Calculated properties

IrLa in Pm-3m was studied in PBE, where its theoretical density equals 11.82 g/cc, its crystal binding energy relative to isolated atoms equals 6.34 eV atom⁻¹ and its total DOS at the Fermi energy equals 0.50 per eV per atom. Within r2SCAN, Li3Pr2Mg5Bi6 in R3m is found to have a theoretical density of 6.17 g/cc, an energy relative to competing phases of 108 meV atom⁻¹ and a total DOS at the Fermi energy of 0.12 per eV per atom.